Calculations on a Zn atom (bonded to 4 O; 3.73 Å from the defect) at an O vacancy holding one H (charge -1; as H on metal; the missing O was bonded to 4 Zn; nearest metals Zn at 1.6 Å, Zn at 1.7 Å, Zn at 1.7 Å, Zn at 2.2 Å and Zn at 3.5 Å) in gallium zinc oxide (amorphous, 1 Ga per 5 Zn) with r²SCAN (remark: not checked against measurements; a learned potential made the glass; metals trap two of the electrons, and in HSE06 such forms are almost never as stable as charge +1; without the cell's charged background, about 0.2 eV higher per unit of positive charge; with the core hole its sign may differ) yield a Zn 1s XPS binding energy shift (initial-state approximation) referenced to the mean of all Zn sites in the defect-free film of -0.12 eV and a Zn 1s binding energy shift in the initial-state approximation, relative to the same atom without the defect of -0.11 eV.
With HSE06, we obtain for P42/nmc-phase HfO2 with 3.12% Ca cation substitution, charge-compensated by vacancies on 1.56% of O sites, plus uncompensated vacancies on another 1.56% of O sites (unstressed, disorder represented by a single Hf31CaO62 quasirandom cell) (remark: not checked against measurements; the tetragonal cell is distorted, and is tetragonal only on average) a calculated bandgap energy (counting any defect levels) of 2.43 eV.
With r²SCAN, we obtain for a niobium–nitrogen defect pair (Nb(Hf)–N(i)) in baddeleyite-type HfO2 (lowest-energy configuration for each charge state) (remark: the pair may not be bound; not checked against measurements) a trap level Et − Ev (+3/+2) of 0.80 eV, a pressure coefficient of the (+3/+2) transition level relative to the valence band maximum of -6 meV/GPa and a d[EC − ε(+3/+2)]/dP of 11 meV/GPa.
With rev-vdW-DF2//r2SCAN+rVV10, we obtain for the etch step (*N)2(*NH)Si(OCH3) + H2O(g) → (*N)2(*NH)Si(OH) + CH3OH(g) (H2O replacing OCH3) on β-Si3N4(0001) with 6.0 NH2 and 6.0 NH per nm² (1.50 nm² cell) (remark: r2SCAN+rVV10 missed its lab check on barriers; a lower path may exist) an activation barrier relative to the adsorbed reactants of 2.35 eV, an ETS (relative to separated reactants) of 1.86 eV and a reverse activation energy relative to the adsorbed products of 2.66 eV.
Calculations on Cl diffusion in the Ru bulk with PBEsol (remark: the same calculation in r2SCAN missed its lab check) yield an Em of the substitutional Cl–Ru vacancy pair of 2.86 eV and a migration barrier of the Cl interstitial or interstitialcy of 0.96 eV.
Calculations on substitutional Mo–V_Al pair diffusion along the Σ3 (111)[1-10] symmetric tilt grain boundary in CsCl-type IrAl with PBEsol (remark: not checked against measurements; not relaxed in its magnetic state) yield a lowest-direction migration energy relative to bulk of -1.66 eV and a migration barrier in the easiest direction minus the bulk's, plus the segregation energy of -2.49 eV.
Calculations on an O atom (in ClMoO2; bonded to Mo, and to Cu of the surface) of the adsorbed product of the step MoO2Cl2 → MoO2Cl* + Cl* on bare Cu(110) surface (surface coverage 0.93 nm⁻²) with r2SCAN ΔSCF on r2SCAN+rVV10 geometries (remark: its lab check passed, but had no case like this; not fully relaxed in its magnetic state; the product may have lower forms) yield an O 1s core-level binding energy (CLBE, Fermi-level reference, aligned to one measured peak) of 530.21 eV.
Calculations on the gas-phase protolysis ZrF4 + (CH3)2NNH2 → Zr(CH3N(CH3)NH)F3 + HF with PW6B95-D3(BJ) on a saddle from the learned potential OrbMol-v2 (remark: not checked against measurements; DFT didn't confirm this saddle) yield an electronic energy of the singlet transition state relative to the separated reactants of 22.4 kJ/mol.
With HSE06, we obtain for strontium replacing zirconium (Sr(Zr)) in ordered Hf0.5Zr0.5O2 (space group P-1) (atomically ordered alloy) (remark: this charge state isn't settled) a nearest-neighbour Sr–O distance, charge state +2 of 2.24 Å and an off-centre displacement of the Sr atom at charge +2 of 0.12 Å.
With rev-vdW-DF2, we obtain for the reaction MoBr3* → MoBr2* + Br* on Si-terminated hexagonal MoSi2(10-11) (remark: this method puts whole depositions too far uphill; the surface itself rearranges) a surface reaction energy ΔE, each adsorbate in its own cell of -0.47 eV.
Calculations on 2H-phase MoTe2 (P63/mmc) with 4.17% V-for-Mo substitution (dopant concentration 5.4×10²⁰ cm⁻³) (non-SOC calculation, bulk layered phase, ordered array of charge-neutral dopants, undoped lattice constants from r2SCAN+rVV10) with r2SCAN on r2SCAN+rVV10 geometries (remark: the same calculation in HSE06 missed its lab check) yield a calculated energy gap change due to doping, between the band edges of host character of -0.030 eV.
With LC-ωPBE-D3(BJ)/SMD//B3LYP-D4, we obtain for the aqueous oxidation of the Ge-Ge bond of GeH2(GeH3)-GeH3 (a cluster model of germanium) by H2O2 (3 further explicit waters, etchant at 1 mol/L, one-step oxidation) (remark: this method missed its lab check; the change with temperature is unreliable; ωB97M-V's barriers for Ge and SiGe are far above those from measured etch rates) a log10 of the per-bond transition state theory rate in s⁻¹ at 80 °C in 1 M etchant of -18.5.
Calculations on an O atom (bonded to 2 In and 1 Ga at 1.84 to 2.14 Å) in amorphous phase of In-Ga-Zn-O with 1:2:1 cation stoichiometry (defect-free, melt-quenched sample 8) with r²SCAN (remark: such values missed their lab check; a learned potential made the glass) yield an electric quadrupole coupling constant C_Q of the O-17 nucleus of 4.49 MHz and a ηQ of 0.51.
Calculations on amorphous SiO2 with one OH group to six Si, containing one interstitial La atom (total charge +1, sample mean over the set of cells) with DD-PBE0 on r2SCAN geometries (remark: not checked against measurements; the glass is a bond-switching model; a saddle is unconfirmed; a lower path may be missing) yield a diffusion barrier for 10 Å of travel starting at the global-minimum site of 4.80 eV.
Calculations on a surface Co atom (bonded to 9 Co, and to O and C of the adsorbate; 0.1 Å above the adsorbate-free surface's top heavy atom; one of 3 alike) beside intact adsorbed W(CO)6 on bare Co(0001) (coverage 1.19 per nm²) with PBEsol ΔSCF on r2SCAN+rVV10 geometries (remark: its lab check passed, but had no case like this; at best metastable, as a reacted form is lower; about the mean of a spin-split line) yield a Co 2p3/2 core-level shift with respect to the substrate line of -0.19 eV.
With binary-encounter-Bethe (BEB) theory on G0W0 levels//ωB97X-D3(BJ), we obtain for gaseous CHFClI (name: chlorofluoroiodomethane) (remark: not checked against measurements) an electron kinetic energy at the ionisation cross-section peak (E_peak) of 70 eV.